Computed values

## Zr3Tc2Ga (P4/mmm, No. 123)
r2SCAN meta-GGA results
total magnetic moment per atom: 0.00 Bohr magnetons per atom

## ZnMnCl4 (P2_1/c, No. 14)
r2SCAN+U+rVV10 results
bulk modulus B: 22 GPa

## inverse spinel magnesium indate (Imma, No. 74)
r2SCAN+rVV10 results
frequency of the lowest-lying optical mode: 110 cm-1
highest zone-centre phonon wavenumber with the longitudinal-optical (LO) correction: 673 cm-1
total hyperbolic bandwidth: 148 cm-1
frequency of the softest polar mode: 110 cm-1

## orthorhombic magnesium silicon nitride (Pna2_1, No. 33)
r2SCAN meta-GGA results
lattice thermal conductivity along the a axis at room temperature from the Boltzmann transport equation with r2SCAN: 53.70 W/(m·K)
phonon thermal conductivity along b at room temperature from r²SCAN Boltzmann transport calculations: 60.91 W/(m·K)
κ_L along c at room temperature (r2SCAN-BTE): 60.50 W/(m·K)
κ-weighted median phonon MFP (r2SCAN, BTE, 300 K): 216.3 nm
mean κ_lat at room temperature with no phonon–isotope scattering (r2SCAN phonon BTE): 61.08 W/(m·K)
proportion of heat-carrying phonon scattering due to four-phonon interactions in an r2SCAN BTE calculation at room temperature: 2.0 %
measured: thermal conductivity 23 W/(m K) (ceramic, 300 K)

## P2S3 (P21/c), (010) surface
r2SCAN+rVV10 results
E_vac − E_VBM: 6.18 eV

## RhCu2Ga7 (P4/mnc, No. 128), (102) surface
r2SCAN meta-GGA results
surface energy: 0.92 J/m2

## Cu3TaTe3S (R3m, No. 160)
r2SCAN+rVV10 results
ε(0): 8.5

## Nb2SbO6F (Imma, No. 74), (110) surface
r2SCAN meta-GGA results
remark: perhaps lowered by a distortion
surface energy: 0.78 J/m2

## K2ZnO2 (Ibam, No. 72)
perturbation theory (r2SCAN) results
ε_∞ (AMSET input): 3.1

## Y2PS (R-3m, No. 166)
r2SCAN meta-GGA results
r2SCAN resistivity of a square wire of width 8 nm at room temperature, including any spin-orbit correction: 34.6 μΩ-cm
τ_Drude (300 K, r2SCAN, SOC-corrected where applicable): 12.2 fs
electrical resistivity due to phonon scattering at 77 K in the Ziman approximation, using r2SCAN with any correction for spin-orbit interaction: 1.86 μΩ-cm
ħω_p (r2SCAN, incl. any SOC correction): 5.18 eV
phonon-limited TCR at room temperature (r2SCAN, including any SOC correction): 0.379 % per K
maximum-to-minimum directional resistivity ratio from r2SCAN with any spin-orbit coupling correction: 1.12

## GaSn2Bi (I-42d)
Meep, on r2SCAN+rVV10 results
wire-grid polarizer extinction ratio at 193 nm: 7.3 dB
transmittance of the wire-grid polariser at a wavelength of 193 nm: 26 %

## BaHfSi3O9 (P-6c2), temperature: 300, mass of: Ba, mass: 40.0
Boltzmann equation in r2SCAN, with Ba's mass set to 40 results
coherence fraction κ_C/(κ_P + κ_C) at room temperature from r2SCAN BTE calculations with one element's mass modified: 9.75 %
relative weight of four-phonon processes in the scattering of heat-conducting phonons at room temperature after changing the mass of one atomic species (r2SCAN Boltzmann transport): 10.0 %
phonon mean free path at 50% cumulative lattice thermal conductivity at room temperature (BTE, r2SCAN, one element's mass changed): 40.8 nm
lattice thermal conductivity along the a axis at room temperature from the Boltzmann transport equation in r2SCAN with the atomic mass of one element changed: 3.05 W/(m·K)
phonon thermal conductivity along the b axis at room temperature from r²SCAN Boltzmann transport calculations with the mass of one atomic species modified: 3.05 W/(m·K)
phonon thermal conductivity in the c direction at room temperature from the BTE with r2SCAN force constants and one element assigned a different mass: 4.89 W/(m·K)